First-principles data

the reaction HCHO* → CH2* + O* on Rh(111) precovered with 1.9 (Cp) per nm², 1.57 nm² cell / optB88-vdW//rev-vdW-DF2 (remark: the same calculation in rev-vdW-DF2 missed its lab check on clean surfaces' barriers; any barrier to entering the layer is left out) / energy of the activated complex relative to the reactant in the gas phase -0.06 eV
(CH3)2NNH2(a) → CH3N(CH2)NH2(a) + H(a) on Ru(0001) precovered with 1.3 hexafluoroacetylacetonato ligands/nm², 1.59 nm² cell, hfac: hexafluoroacetylacetonate / rev-vdW-DF2 (remark: this method missed its lab check on clean surfaces' barriers; any barrier to entering the layer is left out) / energy of the activated complex relative to the reactant in the gas phase -1.93 eV
*CH3CH2OH → *CH3CH2O + *H on Mo(110) predosed with chlorine to 8.9 atoms nm⁻², in-plane cell area 1.12 nm² / RPBE//rev-vdW-DF2 / energy of the activated complex relative to the reactant in the gas phase 1.90 eV
CH3CH2I* → CH3CHI* + H* on Ir(111) at a MeCp precoverage of 1.9 nm⁻², in-plane cell area 1.61 nm² / RPBE//rev-vdW-DF2 (remark: the barrier may be too high, as the path starts above the reactants' lowest state; any barrier to entering the layer is left out) / energy of the activated complex relative to the reactant in the gas phase 1.64 eV